Relaxed structures from a DFT study of these cases:
- an N vacancy with added H near the interface of Si3N4 on the polar faces of GaN
- an N vacancy near the interface of Si3N4 on the polar faces of GaN

They can include metastable forms and reference structures, such as a clean host or a free molecule. Learned potentials proposed many of the starting structures, and made any amorphous part.

A periodic cell (Ga75H22N145Si50), relaxed in r2SCAN:
292
Lattice="11.4786 0 0 -0.4415 11.4701 0 -0.2932 -0.2245 23.9293" pbc="T T T"
H 7.195 10.334 0.023
N 10.169 1.229 0.432
N 0.043 6.631 0.552
N 9.197 4.408 0.677
N 1.691 0.436 0.846
N 6.997 1.973 0.799
N 3.849 2.718 0.843
N 0.769 3.564 0.842
N 6.141 4.986 0.755
N 2.17 8.863 0.834
N 10.541 9.639 0.782
N 4.32 11.093 0.791
N 3.061 5.783 0.864
N 8.307 7.362 0.918
N 5.265 8.083 0.89
N 7.415 10.412 1.006
Ga 8.745 2.504 1.238
Ga 10.136 7.844 1.345
Ga 9.23 10.978 1.305
Ga 0.403 1.679 1.36
Ga 5.699 3.182 1.41
Ga 10.958 4.879 1.419
Ga 7.853 5.566 1.45
Ga 4.757 6.266 1.409
Ga 1.79 7.036 1.371
Ga 0.841 10.187 1.385
Ga 6.535 0.287 1.462
Ga 3.378 0.905 1.454
Ga 2.589 4.091 1.463
Ga 3.919 9.343 1.495
Ga 6.999 8.621 1.552
N 0.343 1.759 3.335
N 8.784 2.526 3.263
N 10.957 4.851 3.339
N 10.093 7.861 3.309
N 9.205 10.953 3.288
N 6.521 0.217 3.409
N 3.464 0.966 3.405
N 5.644 3.281 3.37
N 2.561 4.022 3.407
N 7.863 5.566 3.374
N 4.804 6.334 3.384
N 1.684 7.106 3.353
N 3.898 9.379 3.413
N 0.801 10.137 3.36
N 6.987 8.627 3.457
Ga 1.668 0.468 3.98
Ga 10.074 1.255 3.979
Ga 7.001 2.019 3.959
Ga 3.89 2.755 4.026
Ga 0.791 3.53 3.992
Ga 9.198 4.288 3.979
Ga 6.09 5.051 4.023
Ga 3.014 5.827 3.989
Ga -0.062 6.622 4.016
Ga 8.336 7.352 4.014
Ga 2.109 8.878 4.022
Ga 10.514 9.663 3.968
Ga 7.441 10.441 4.002
Ga 5.215 8.1 4.062
Ga 4.33 11.173 4.056
N 10.058 1.254 5.941
N 6.978 2.018 5.931
N 0.784 3.549 5.948
N 9.189 4.308 5.933
N 10.495 9.672 5.928
N 1.659 0.488 5.951
N 3.876 2.777 5.976
N 6.086 5.065 5.968
N 2.996 5.84 5.957
N -0.088 6.615 5.964
N 8.311 7.37 5.957
N 5.196 8.122 5.999
N 2.104 8.903 5.969
N 7.419 10.435 5.954
N 4.314 11.183 5.997
Ga 6.529 0.237 6.593
Ga 3.42 0.997 6.606
Ga 0.345 1.769 6.596
Ga 8.733 2.526 6.58
Ga 5.646 3.276 6.595
Ga 2.551 4.059 6.601
Ga 10.952 4.825 6.591
Ga 7.854 5.582 6.571
Ga 4.755 6.331 6.619
Ga 1.686 7.121 6.61
Ga 10.07 7.901 6.597
Ga 6.971 8.649 6.585
Ga 3.862 9.398 6.622
Ga 0.777 10.177 6.604
Ga 9.179 10.941 6.591
N 8.714 2.543 8.534
N 5.629 3.279 8.549
N 10.954 4.843 8.546
N 7.836 5.6 8.511
N 10.059 7.928 8.545
N 6.945 8.655 8.533
N 9.153 10.952 8.546
N 6.502 0.233 8.554
N 3.411 1.01 8.555
N 0.333 1.787 8.559
N 2.543 4.071 8.563
N 4.746 6.329 8.575
N 1.681 7.145 8.559
N 3.842 9.395 8.566
N 0.762 10.188 8.566
Ga 9.17 4.344 9.132
Ga 8.287 7.386 9.136
Ga 1.651 0.497 9.212
Ga 10.04 1.267 9.164
Ga 6.951 2.013 9.184
Ga 3.857 2.791 9.21
Ga 0.794 3.564 9.224
Ga 6.088 5.055 9.178
Ga 2.966 5.851 9.232
Ga -0.088 6.651 9.157
Ga 5.18 8.126 9.175
Ga 10.481 9.714 9.24
Ga 7.387 10.431 9.181
Ga 4.274 11.181 9.173
Ga 2.077 8.927 9.257
N 1.634 0.525 11.146
N 10.008 1.283 11.107
N 9.169 4.386 11.06
N 6.094 5.021 11.139
N -0.085 6.698 11.085
N 8.286 7.402 11.056
N 5.168 8.101 11.127
N 4.222 11.144 11.109
N 6.952 1.992 11.155
N 3.85 2.799 11.166
N 0.789 3.593 11.221
N 2.943 5.87 11.192
N 2.047 8.963 11.233
N 10.432 9.774 11.226
N 7.345 10.425 11.151
Ga 6.41 0.195 11.728
Ga 8.731 2.605 11.679
Ga 10.935 4.926 11.658
Ga 7.834 5.646 11.746
Ga 4.746 6.293 11.74
Ga 10.041 7.943 11.728
Ga 6.942 8.616 11.728
Ga 3.396 0.997 11.805
Ga 0.299 1.78 11.773
Ga 5.622 3.236 11.777
Ga 3.849 9.351 11.802
Ga 9.052 11.031 11.802
Ga 2.564 4.093 11.931
Ga 1.639 7.175 11.873
Ga 0.718 10.28 11.998
H 0.186 1.596 13.324
H 3.527 1.017 13.389
N 8.941 2.946 13.536
N 6.055 -0.002 13.574
N 10.826 5.22 13.611
N 4.956 6.122 13.641
N 9.976 7.836 13.631
N 6.95 8.273 13.621
N 8.095 5.764 13.668
N 2.951 4.209 13.819
N 1.369 7.342 13.807
N 8.995 -0.042 13.886
N 5.569 3.108 13.864
N 3.981 8.771 13.859
H 0.034 4.571 14.018
H 6.546 3.35 14.071
Si 9.173 4.556 14.103
Si 8.39 7.416 14.171
Si 5.447 7.629 14.242
H 4.278 9.694 14.216
Si -0.225 6.878 14.288
H 0.41 2.703 14.359
Si 4.552 4.624 14.353
H 9.282 10.884 14.379
H 1.753 1.3 14.497
Si 0.868 10.384 14.517
Si 6.941 11.133 14.611
Si 5.605 1.309 14.661
Si 8.835 1.682 14.668
Si 2.34 8.453 14.757
N 1.629 0.614 15.234
N 0.592 3.313 15.16
N 7.276 1.34 15.286
Si 2.228 3.792 15.307
N -0.564 10.41 15.601
N 10.146 1.723 15.803
N 9.252 4.241 15.761
N 3.352 2.504 15.86
N 5.707 7.613 15.943
N 8.516 7.842 15.877
N 6.648 10.132 15.938
N 4.709 0.327 15.978
N -0.344 6.759 16.024
Si -0.118 0.606 16.138
N 4.689 4.696 16.076
Si 10.662 3.353 16.178
Si 3.013 0.863 16.405
H 9.124 5.024 16.391
N 2 5.184 16.399
N 2.811 8.033 16.379
Si 7.079 8.543 16.463
Si 9.891 7.602 16.906
Si 4.499 3.197 16.969
Si 4.426 7.866 17.003
Si 5.365 10.793 16.977
H 6.453 2.018 17.088
Si 3.497 5.321 17.219
Si 0.549 5.7 17.153
N 1.688 10.427 17.208
Si 0.016 10.159 17.262
N -0.365 4.151 17.604
N 5.705 2.287 17.732
N 4.414 9.494 17.656
N -0.141 0.255 17.849
H 6.876 6.02 17.836
Si 2.667 9.24 17.759
N 2.477 1.372 17.948
N 10.584 8.894 17.908
N 9.461 6.437 18.087
N 4.159 6.592 18.14
N 6.94 0.083 18.2
N 3.52 3.934 18.194
N 7.171 8.723 18.171
H 2.096 0.608 18.481
H 8.781 2.092 18.619
N 0.686 6.667 18.608
Si 7.994 5.968 18.79
Si 7.456 10.314 18.896
Si 2.672 2.718 18.96
Si 10.107 3.844 19.044
N 9.695 2.157 19.06
Si 5.971 1.225 19.164
Si 10.43 0.638 19.328
N 8.4 4.389 19.322
Si 10.631 6.479 19.373
N 2.2 8.781 19.424
N 9.075 10.616 19.455
Si 10.235 9.268 19.59
Si 6.562 8.088 19.736
Si 4.338 6.221 19.862
N 5.021 -0.102 19.964
N 1.32 3.002 19.998
Si 1.672 7.207 19.972
N 3.842 2.264 20.116
N 10.959 4.936 20.08
N 5.482 4.853 20.178
N 2.627 5.802 20.315
N 7.563 6.824 20.252
N 9.961 7.76 20.291
N 4.959 7.878 20.303
N 6.704 9.719 20.329
N 6.446 2.434 20.372
Si 7.153 4.011 20.429
N 2.191 0.284 20.542
Si 1.154 4.623 20.637
N 0.041 9.864 20.604
Si 1.779 10.025 20.626
Si 3.822 0.715 20.809
Si 4.937 3.32 20.756
Si 4.837 9.7 20.827
N 11.024 0.911 21.097
Si 1.163 1.563 21.071
H -0.341 10.673 21.109
Si 8.761 7.36 21.459
H 0.211 8.197 21.516
N 0.746 7.329 21.575
N 3.198 9.851 21.716
Si 7.319 10.065 21.927
N 8.405 0.263 22.118
N 7.395 4.282 22.169
N 0.799 4.807 22.341
N 8.269 8.722 22.326
H 7.595 0.808 22.434
N 4.546 3.613 22.409
N 9.588 6.01 22.356
N 5.587 10.132 22.42
N 4.125 0.927 22.483
Si 9.836 1.241 22.469
N 10.147 3.014 22.51
H 5.521 6.105 22.547
N 1.699 2.274 22.554
Si -0.131 6.218 22.664
Si 8.997 4.384 22.829
Si 5.812 4.709 22.931
Si 4.101 10.817 22.974
Si 3.455 2.39 23.051
Si 0.401 3.329 23.051
H 1.938 8.635 23.742
H 10.172 9.392 23.689
H 7.965 7.301 23.836
H 5.005 7.914 23.799

A periodic cell (Ga75H22N145Si50, charge +2), relaxed in r2SCAN:
292
Lattice="11.4786 0 0 -0.4415 11.4701 0 -0.2932 -0.2245 23.9293" pbc="T T T"
H 7.182 10.33 0.031
N 10.159 1.226 0.446
N 0.033 6.623 0.548
N 9.184 4.399 0.691
N 1.682 0.434 0.848
N 6.985 1.969 0.802
N 3.837 2.712 0.849
N 0.76 3.559 0.844
N 6.124 4.98 0.762
N 2.162 8.861 0.835
N 10.533 9.634 0.78
N 4.304 11.096 0.8
N 3.051 5.778 0.861
N 8.296 7.355 0.922
N 5.255 8.081 0.891
N 7.404 10.409 1.013
Ga 8.73 2.501 1.248
Ga 10.126 7.839 1.339
Ga 9.221 10.969 1.305
Ga 0.396 1.677 1.365
Ga 5.687 3.177 1.414
Ga 10.948 4.873 1.42
Ga 4.745 6.265 1.408
Ga 1.781 7.033 1.364
Ga 0.832 10.184 1.383
Ga 6.524 0.284 1.464
Ga 3.366 0.903 1.464
Ga 2.579 4.09 1.464
Ga 7.839 5.561 1.453
Ga 3.91 9.339 1.496
Ga 6.989 8.616 1.55
N 0.34 1.755 3.341
N 8.779 2.521 3.267
N 10.952 4.846 3.338
N 1.679 7.101 3.349
N 10.089 7.856 3.304
N 9.201 10.949 3.287
N 6.517 0.213 3.414
N 3.459 0.963 3.416
N 5.639 3.276 3.375
N 2.558 4.018 3.41
N 7.858 5.561 3.376
N 4.8 6.331 3.382
N 3.896 9.377 3.416
N 0.798 10.135 3.362
N 6.985 8.623 3.457
Ga 1.664 0.464 3.976
Ga 10.068 1.25 3.97
Ga 6.998 2.015 3.953
Ga 3.886 2.752 4.024
Ga 0.787 3.53 3.983
Ga 9.195 4.284 3.974
Ga 6.086 5.048 4.015
Ga 3.011 5.824 3.976
Ga -0.066 6.617 4.004
Ga 8.333 7.347 4.004
Ga 2.106 8.872 4.007
Ga 10.508 9.657 3.955
Ga 7.438 10.436 3.992
Ga 5.215 8.094 4.052
Ga 4.327 11.169 4.052
N 10.057 1.25 5.936
N 6.983 2.015 5.931
N 0.786 3.549 5.943
N 9.191 4.303 5.932
N 10.493 9.666 5.921
N 7.422 10.431 5.949
N 1.663 0.485 5.963
N 3.879 2.773 5.987
N 6.089 5.061 5.965
N 3.001 5.835 5.951
N -0.087 6.609 5.956
N 8.312 7.364 5.951
N 5.203 8.115 5.993
N 2.108 8.894 5.961
N 4.319 11.181 6.007
Ga 6.542 0.235 6.573
Ga 3.428 0.994 6.594
Ga 0.339 1.773 6.568
Ga 8.738 2.525 6.57
Ga 5.656 3.276 6.577
Ga 2.549 4.06 6.58
Ga 10.953 4.822 6.578
Ga 7.858 5.578 6.558
Ga 4.76 6.325 6.603
Ga 1.686 7.111 6.585
Ga 10.07 7.892 6.575
Ga 6.977 8.644 6.569
Ga 3.869 9.386 6.592
Ga 0.776 10.163 6.571
Ga 9.181 10.939 6.573
N 6.526 0.233 8.548
N 0.33 1.796 8.542
N 8.725 2.541 8.533
N 5.649 3.281 8.544
N 10.962 4.838 8.541
N 7.846 5.595 8.505
N 1.686 7.132 8.54
N 10.063 7.915 8.529
N 6.957 8.654 8.527
N 3.859 9.38 8.547
N 0.765 10.168 8.549
N 9.162 10.952 8.536
N 3.428 1.007 8.595
N 2.545 4.073 8.558
N 4.757 6.323 8.567
Ga 1.617 0.488 9.113
Ga 9.178 4.342 9.121
Ga -0.084 6.644 9.137
Ga 8.295 7.379 9.12
Ga 4.323 11.148 9.11
Ga 10.044 1.264 9.154
Ga 6.969 2.016 9.173
Ga 3.881 2.831 9.151
Ga 0.797 3.567 9.213
Ga 6.104 5.06 9.165
Ga 2.978 5.854 9.211
Ga 5.2 8.114 9.154
Ga 2.095 8.904 9.2
Ga 10.471 9.694 9.196
Ga 7.405 10.424 9.169
N 8.294 7.399 11.045
N 1.624 0.512 11.096
N 10.035 1.277 11.109
N 9.181 4.385 11.055
N 6.104 5.021 11.134
N -0.077 6.694 11.072
N 5.187 8.101 11.112
N 7.364 10.428 11.15
N 4.263 11.121 11.107
N 6.972 2 11.153
N 3.873 2.808 11.186
N 0.804 3.588 11.225
N 2.962 5.869 11.175
N 2.079 8.934 11.187
N 10.435 9.758 11.192
Ga 3.411 0.992 11.332
Ga 6.455 0.212 11.73
Ga 8.759 2.606 11.675
Ga 10.941 4.927 11.652
Ga 7.848 5.646 11.738
Ga 4.763 6.297 11.726
Ga 10.043 7.928 11.719
Ga 6.96 8.616 11.715
Ga 0.308 1.786 11.776
Ga 5.664 3.25 11.784
Ga 1.643 7.151 11.846
Ga 3.865 9.319 11.785
Ga 0.742 10.216 11.788
Ga 9.074 11.026 11.798
Ga 2.562 4.119 11.935
H 0.311 1.537 13.329
H 0.757 10.41 13.406
N 9.01 2.941 13.53
N 6.088 0.085 13.577
N 10.835 5.235 13.608
N 4.978 6.15 13.627
N 9.977 7.846 13.625
N 6.967 8.295 13.612
N 8.101 5.763 13.663
N 2.967 4.27 13.808
N 1.373 7.328 13.781
N 3.993 8.766 13.844
N 9.038 -0.042 13.889
N 5.612 3.151 13.9
H 0.043 4.583 14.009
H 6.585 3.44 14.074
Si 9.192 4.564 14.097
Si 8.393 7.42 14.168
Si 5.478 7.645 14.238
H 4.26 9.688 14.223
Si -0.232 6.892 14.29
H 0.449 2.693 14.373
Si 4.567 4.679 14.371
H 9.329 10.881 14.38
H 1.686 1.07 14.474
Si 6.979 11.148 14.613
Si 5.757 1.398 14.689
Si 8.918 1.682 14.666
Si 2.399 8.336 14.739
N 0.614 3.328 15.156
N 7.373 1.361 15.315
Si 2.217 3.884 15.288
Si 1.097 10.261 15.267
N 1.748 0.589 15.371
N 10.855 10.468 15.682
N 10.2 1.74 15.833
N 3.411 2.674 15.827
N 9.262 4.244 15.752
N 4.77 0.44 15.948
N 5.724 7.636 15.937
N 8.499 7.845 15.875
N 6.637 10.157 15.934
N -0.363 6.787 16.034
N 4.706 4.819 16.095
Si 10.68 3.381 16.183
Si -0.096 0.638 16.251
Si 3.172 1.108 16.331
H 9.097 5.009 16.396
N 1.973 5.224 16.407
N 2.855 7.925 16.358
Si 7.079 8.569 16.469
Si 9.831 7.566 16.928
Si 4.566 3.329 16.991
Si 4.46 7.872 17.01
Si 5.357 10.829 16.976
H 6.507 2.102 17.136
N 1.444 10.095 17.051
Si 3.463 5.384 17.237
Si 0.52 5.723 17.171
Si -0.228 10.128 17.366
N -0.364 4.162 17.613
N 4.328 9.541 17.578
N 5.725 2.359 17.74
Si 2.607 9.131 17.737
H 6.853 6.009 17.841
N 2.573 1.322 17.9
N -0.127 0.266 17.961
N 10.378 8.874 17.975
N 9.434 6.397 18.103
N 6.894 0.108 18.208
N 3.499 3.962 18.186
N 4.16 6.626 18.174
N 7.12 8.749 18.176
H 2.158 0.538 18.379
N 0.648 6.707 18.612
H 8.727 2.104 18.732
Si 7.959 5.952 18.81
Si 2.698 2.693 18.94
Si 7.408 10.339 18.919
N 9.68 2.167 19.078
Si 10.088 3.85 19.055
Si 5.914 1.251 19.189
N 8.384 4.384 19.349
Si 10.391 0.655 19.418
Si 10.603 6.474 19.395
N 2.167 8.793 19.419
N 9.023 10.641 19.504
Si 10.144 9.259 19.676
Si 6.538 8.096 19.754
Si 4.327 6.227 19.892
N 4.998 -0.124 19.968
N 1.35 2.986 19.982
Si 1.641 7.212 19.989
N 3.895 2.227 20.061
N 10.964 4.93 20.079
N 5.464 4.848 20.187
N 2.605 5.808 20.304
N 7.53 6.823 20.258
N 9.927 7.733 20.336
N 4.934 7.89 20.322
N 6.677 9.724 20.346
N 6.444 2.429 20.398
N 2.169 0.284 20.511
Si 7.144 4.003 20.459
Si 1.158 4.611 20.635
N 0.003 9.86 20.622
Si 1.749 10.025 20.641
Si 3.803 0.693 20.811
Si 4.929 3.314 20.77
Si 4.811 9.697 20.847
N 11.012 0.911 21.128
Si 1.154 1.561 21.071
H -0.36 10.682 21.123
Si 8.722 7.335 21.491
H 0.192 8.194 21.538
N 0.73 7.328 21.581
N 3.164 9.855 21.724
Si 7.292 10.066 21.947
N 8.386 0.26 22.143
N 7.373 4.282 22.189
N 0.791 4.797 22.335
N 8.236 8.714 22.334
N 4.514 3.61 22.41
N 9.568 5.991 22.366
N 5.557 10.131 22.433
H 7.579 0.806 22.467
N 4.096 0.926 22.48
Si 9.815 1.239 22.509
N 10.128 3.009 22.52
N 1.684 2.269 22.551
H 5.49 6.101 22.553
Si -0.146 6.205 22.667
Si 8.978 4.372 22.849
Si 5.786 4.707 22.943
Si 4.075 10.819 22.988
Si 3.433 2.386 23.062
Si 0.386 3.324 23.054
H 1.932 8.635 23.742
H 10.169 9.392 23.688
H 7.946 7.292 23.841
H 4.995 7.913 23.8

A periodic cell (Ga75H22N145Si50, charge +1, net moment 1 μB), relaxed in r2SCAN:
292
Lattice="11.4786 0 0 -0.4415 11.4701 0 -0.2932 -0.2245 23.9293" pbc="T T T"
H 7.194 10.329 0.029
N 10.161 1.226 0.444
N 0.036 6.623 0.546
N 9.186 4.399 0.688
N 1.684 0.434 0.841
N 6.989 1.969 0.794
N 3.839 2.713 0.844
N 0.762 3.56 0.839
N 6.127 4.98 0.758
N 2.164 8.861 0.833
N 10.535 9.635 0.781
N 4.307 11.095 0.796
N 3.055 5.781 0.856
N 8.299 7.356 0.923
N 5.259 8.081 0.891
N 7.409 10.409 1.012
Ga 8.732 2.501 1.252
Ga 10.13 7.84 1.344
Ga 9.225 10.971 1.312
Ga 0.399 1.677 1.365
Ga 5.691 3.176 1.413
Ga 10.951 4.873 1.421
Ga 4.748 6.265 1.411
Ga 1.785 7.034 1.367
Ga 0.836 10.185 1.385
Ga 6.528 0.285 1.464
Ga 3.368 0.903 1.462
Ga 2.582 4.092 1.462
Ga 7.842 5.562 1.454
Ga 3.913 9.34 1.497
Ga 6.993 8.618 1.555
N 0.344 1.758 3.336
N 8.782 2.523 3.267
N 10.956 4.848 3.338
N 1.684 7.104 3.349
N 10.093 7.859 3.307
N 9.205 10.952 3.291
N 6.521 0.217 3.409
N 3.462 0.965 3.408
N 5.644 3.278 3.37
N 2.561 4.021 3.404
N 7.862 5.563 3.376
N 4.803 6.333 3.382
N 3.898 9.379 3.413
N 0.802 10.137 3.36
N 6.988 8.627 3.459
Ga 1.668 0.467 3.981
Ga 10.074 1.254 3.978
Ga 7 2.017 3.964
Ga 3.89 2.755 4.024
Ga 0.793 3.53 3.99
Ga 9.198 4.286 3.979
Ga 6.089 5.049 4.021
Ga 3.014 5.826 3.984
Ga -0.062 6.619 4.01
Ga 8.336 7.35 4.011
Ga 2.11 8.877 4.017
Ga 10.514 9.662 3.966
Ga 7.441 10.441 4.001
Ga 5.216 8.098 4.059
Ga 4.331 11.172 4.053
N 10.065 1.256 5.939
N 6.987 2.019 5.935
N 0.792 3.551 5.946
N 9.195 4.306 5.934
N 10.5 9.674 5.927
N 1.666 0.49 5.953
N 3.884 2.779 5.974
N 6.092 5.064 5.966
N 3.004 5.839 5.953
N -0.082 6.614 5.957
N 8.316 7.369 5.953
N 5.204 8.122 5.995
N 2.111 8.903 5.966
N 7.426 10.438 5.954
N 4.323 11.185 5.996
Ga 6.537 0.239 6.591
Ga 3.431 1 6.598
Ga 0.351 1.772 6.588
Ga 8.742 2.526 6.582
Ga 5.653 3.277 6.593
Ga 2.559 4.059 6.595
Ga 10.959 4.825 6.584
Ga 7.861 5.581 6.565
Ga 4.763 6.331 6.61
Ga 1.692 7.118 6.594
Ga 10.076 7.899 6.584
Ga 6.98 8.65 6.577
Ga 3.873 9.4 6.609
Ga 0.784 10.179 6.594
Ga 9.186 10.947 6.585
N 8.734 2.542 8.541
N 5.644 3.28 8.55
N 10.965 4.845 8.542
N 7.849 5.6 8.507
N 1.692 7.14 8.545
N 10.069 7.925 8.533
N 6.962 8.66 8.528
N 9.167 10.962 8.543
N 6.516 0.237 8.556
N 3.428 1.016 8.551
N 0.347 1.795 8.553
N 2.558 4.071 8.561
N 4.761 6.333 8.567
N 3.862 9.4 8.556
N 0.776 10.192 8.566
Ga 9.183 4.346 9.127
Ga -0.078 6.651 9.142
Ga 8.298 7.386 9.125
Ga 1.667 0.515 9.185
Ga 10.066 1.272 9.173
Ga 6.969 2.018 9.18
Ga 3.873 2.795 9.206
Ga 0.808 3.57 9.216
Ga 6.101 5.058 9.168
Ga 2.983 5.852 9.215
Ga 5.199 8.129 9.159
Ga 2.1 8.918 9.211
Ga 10.483 9.709 9.204
Ga 7.404 10.436 9.173
Ga 4.289 11.187 9.165
N 8.3 7.405 11.049
N 1.662 0.536 11.134
N 10.052 1.287 11.134
N 9.185 4.389 11.059
N 6.11 5.029 11.131
N -0.074 6.704 11.075
N 5.192 8.109 11.114
N 7.376 10.432 11.147
N 4.245 11.15 11.108
N 6.976 2.002 11.157
N 3.871 2.804 11.171
N 0.813 3.612 11.219
N 2.968 5.88 11.175
N 2.081 8.944 11.198
N 10.442 9.765 11.199
Ga 10.949 4.933 11.649
Ga 6.441 0.202 11.712
Ga 8.759 2.608 11.678
Ga 7.848 5.65 11.735
Ga 4.767 6.303 11.724
Ga 10.049 7.939 11.72
Ga 6.963 8.625 11.716
Ga 3.422 1.005 11.809
Ga 0.343 1.799 11.843
Ga 5.644 3.249 11.766
Ga 1.651 7.16 11.845
Ga 3.876 9.356 11.77
Ga 0.751 10.25 11.782
Ga 9.081 11.035 11.804
Ga 2.587 4.109 11.918
H 3.52 1.014 13.393
H 0.738 10.413 13.428
N 8.999 2.944 13.535
N 6.108 0.028 13.563
N 10.833 5.239 13.607
N 4.987 6.145 13.626
N 9.978 7.85 13.627
N 6.968 8.297 13.615
N 8.101 5.768 13.662
N 2.966 4.282 13.804
N 1.373 7.329 13.783
N 3.995 8.762 13.846
N 9.043 -0.044 13.895
N 5.599 3.136 13.886
H 0.043 4.587 13.999
H 6.574 3.407 14.073
Si 9.188 4.566 14.093
Si 8.394 7.422 14.164
Si 5.475 7.644 14.233
H 4.262 9.69 14.212
H 0.444 2.697 14.32
Si -0.231 6.893 14.285
Si 4.568 4.668 14.361
H 9.339 10.889 14.387
H 1.694 1.073 14.463
Si 5.704 1.354 14.63
Si 6.983 11.139 14.608
Si 8.892 1.679 14.664
Si 2.402 8.342 14.731
N 0.608 3.308 15.13
Si 1.085 10.266 15.233
N 7.337 1.353 15.289
Si 2.215 3.872 15.27
N 1.703 0.602 15.372
N 9.262 4.247 15.75
N 10.843 10.459 15.677
N 10.182 1.733 15.831
N 3.395 2.67 15.834
N 4.749 0.419 15.936
N 5.721 7.632 15.937
N 8.498 7.842 15.875
N 6.64 10.153 15.938
N -0.363 6.784 16.032
N 4.707 4.808 16.091
Si -0.099 0.635 16.234
Si 10.676 3.371 16.164
Si 3.154 1.099 16.315
H 9.113 5.015 16.393
N 1.969 5.21 16.399
N 2.849 7.923 16.356
Si 7.076 8.565 16.465
Si 9.832 7.564 16.923
Si 4.557 3.316 16.981
Si 4.455 7.869 17.005
N 1.442 10.099 17.038
Si 5.349 10.825 16.962
H 6.476 2.067 17.105
Si 3.462 5.373 17.225
Si 0.52 5.715 17.161
Si -0.227 10.126 17.353
N -0.364 4.151 17.6
N 4.327 9.536 17.579
N 5.716 2.341 17.73
Si 2.602 9.133 17.723
H 6.85 6.007 17.839
N 2.574 1.312 17.897
N -0.132 0.262 17.952
N 10.383 8.87 17.972
N 9.433 6.394 18.098
N 6.895 0.101 18.202
N 3.501 3.958 18.187
N 4.155 6.618 18.166
N 7.121 8.741 18.175
H 2.159 0.529 18.376
N 0.647 6.697 18.607
H 8.737 2.096 18.692
Si 7.958 5.949 18.805
Si 2.694 2.687 18.931
Si 7.407 10.332 18.911
Si 10.087 3.844 19.042
N 9.675 2.161 19.077
Si 5.92 1.244 19.177
N 8.382 4.38 19.341
Si 10.391 0.649 19.407
Si 10.602 6.469 19.388
N 2.163 8.791 19.41
N 9.022 10.635 19.502
Si 6.537 8.091 19.748
Si 10.146 9.255 19.669
Si 4.324 6.221 19.881
N 4.998 -0.122 19.964
N 1.341 2.981 19.973
Si 1.64 7.209 19.98
N 3.878 2.232 20.069
N 10.959 4.923 20.07
N 5.464 4.846 20.183
N 2.603 5.805 20.301
N 7.53 6.818 20.256
N 9.928 7.729 20.331
N 4.933 7.885 20.316
N 6.675 9.72 20.341
N 6.438 2.427 20.388
N 2.168 0.279 20.51
Si 7.142 3.998 20.451
Si 1.154 4.606 20.627
N 0.002 9.856 20.62
Si 1.748 10.022 20.635
Si 3.802 0.694 20.806
Si 4.926 3.313 20.763
Si 4.811 9.696 20.84
N 11.01 0.909 21.123
Si 1.152 1.559 21.064
H -0.361 10.68 21.12
Si 8.723 7.332 21.485
H 0.193 8.192 21.532
N 0.73 7.326 21.576
N 3.165 9.851 21.719
Si 7.291 10.062 21.942
N 8.387 0.255 22.144
N 7.375 4.277 22.183
N 0.789 4.795 22.328
N 8.235 8.71 22.329
N 4.518 3.608 22.406
N 9.569 5.989 22.363
N 5.557 10.128 22.428
H 7.582 0.797 22.482
N 4.096 0.923 22.476
Si 9.816 1.236 22.506
N 1.685 2.269 22.544
N 10.129 3.007 22.518
H 5.495 6.098 22.548
Si -0.145 6.205 22.665
Si 8.979 4.369 22.846
Si 5.789 4.704 22.939
Si 0.387 3.323 23.05
Si 4.076 10.816 22.984
Si 3.435 2.384 23.057
H 1.934 8.635 23.741
H 10.171 9.393 23.689
H 7.951 7.295 23.842
H 5.001 7.913 23.8
